Simulation summary

Compound; Space group; System; Method; Remark; Principal ²⁹Si hyperfine value (smallest in size) [MHz]; Principal ²⁹Si hyperfine value (middle in size) [MHz]; Principal ²⁹Si hyperfine value (largest in size) [MHz]
silicon; -; nearest-neighbor In_Si–Si_i pair, charge 0, spin 1/2, about Cs symmetry, nucleus: Si with 5 Si at 2.33 to 2.56 Å, 2.56 Å from the atom with the most spin, mean of 2 alike; hybrid DFT (HSE06); "probably depends on the cell's size; the isotropic part lacks core polarization"; -31.8; -32.5; -36.1
4H-SiC; P63mc; interstitial N next to interstitial N, 4H polytype, charge +1, spin 1/2, about C1 symmetry, nucleus: Si with 2 N at 1.67 to 1.73 Å and 3 C at 1.79 to 2.24 Å, 1.67 Å from the atom with the most spin; hybrid DFT (HSE06); "this charge is never the stable one; the isotropic part lacks core polarization"; 21.4; 23.9; 24.6
beta-silicon nitride; -; nearest-neighbor v_N–v_Si pair, charge 0, spin 1/2, on the N site with 3 Si at a mean 1.73 Å, about Cs symmetry, nucleus: Si with 4 N at 1.70 to 1.77 Å, 3.41 Å from the atom with the most spin, mean of 2 alike; hybrid DFT (HSE06); the isotropic part lacks core polarization; 1.62; 2.66; 2.86
sinoite (disilicon dinitride oxide); -; Al_Si, charge +1, spin 1, about C1 symmetry, nucleus: Si with 1 O at 1.61 Å and 3 N at 1.70 to 1.76 Å, 1.76 Å from the atom with the most spin; hybrid DFT (HSE06); the isotropic part lacks core polarization; 12.2; 12.8; 13.1
alpha-quartz SiO2; P3221; vacancy of O next to a vacancy of Si, charge +1, spin 1/2, about C1 symmetry, nucleus: Si with 4 O at 1.57 to 1.90 Å, 1.9 Å from the atom with the most spin; hybrid DFT (HSE06); "this charge is never the stable one; the isotropic part lacks core polarization"; 8.86; 11.8; 12.2
zinc blende SiGe; -; nearest-neighbor B_Ge–H_i pair, an ordered alloy, charge -1, spin 1/2, about C3v symmetry, nucleus: Si with 4 Ge at 2.40 Å, 8.09 Å from the atom with the most spin, mean of 3 alike; hybrid DFT (HSE06); "this charge is never the stable one; probably depends on the cell's size; the isotropic part lacks core polarization"; -18.6; -19.0; -20.9